With r2SCAN on r2SCAN+rVV10 geometries, we obtain for an O atom (in C4H8O; bonded to C, and to Si of the surface) of reacted butanal (turned into C5H11O (with CH3 from the slab, on Si)) on (101) surface of α-cristobalite SiO₂ bearing 2.4 trimethylsiloxy and 2.4 OH groups per square nanometer (θ = 0.61 nm⁻²) (remark: one of several forms of this termination; other products may be lower) a ground-state Bader charge of O of -1.39 e, a q_Bader(O) with the core hole (hole charge included) of -0.79 e and a Bader electrons gained by the adsorbate upon core-hole creation (overestimates the charge transfer) of 0.33.